| crystal | system | method | remark | result |
|---|---|---|---|---|
| adsorbate-free Pt(111) | surface Pt atom (bonded to 9 Pt, and to Cl of the adsorbate; level with the adsorbate-free surface's top heavy atom; one of 3 alike) beside the adsorbed product of the step MoO2Cl2 → MoO2Cl* + Cl*, 0.94 nm⁻² coverage | r2SCAN ΔSCF on r2SCAN+rVV10 geometries | its lab check passed, but had no case like this; the program warned about the relaxation's electronic state; the product may have lower forms | Pt 4f7/2 core-level binding energy relative to EF (calibrated against one experimental peak) 70.96 eV; Pt 4f7/2 core-level shift with respect to the substrate line -0.10 eV; initial-state contribution to the Pt 4f7/2 core-level shift relative to the substrate peak -0.21 eV; screening component of the substrate-referenced platinum 4f7/2 binding-energy shift 0.11 eV |
| Ru(0001) slab with an ordered (2×2) overlayer of O adatoms in threefold hcp positions (¼ monolayer) | Pt atom (in C8H13Pt; bonded to 7 C, and to 2 Ru of the surface) of the adsorbed product of the step Pt(MeCp)Me3 → Pt(MeCp)Me2* + Me*, 0.99 nm⁻² coverage | r2SCAN ΔSCF on r2SCAN+rVV10 geometries | its lab check passed, but had no case like this; its calibration, in a metal, may not carry over; the product may have lower forms; less sure for a transition metal in a compound | Pt 4f7/2 core-level binding energy relative to EF (calibrated against one experimental peak) 72.72 eV |
| adsorbate-free Ir(111) | Pt atom (in C8H13Pt; bonded to 4 C, and to 3 Ir of the surface) of the adsorbed product of the step Pt(MeCp)Me3 → Pt(MeCp)Me2* + Me*, 0.98 nm⁻² coverage | r2SCAN ΔSCF on r2SCAN+rVV10 geometries | its lab check passed, but had no case like this; its calibration, in a metal, may not carry over; the product may have lower forms; less sure for a transition metal in a compound | Pt 4f7/2 core-level binding energy relative to EF (calibrated against one experimental peak) 72.13 eV |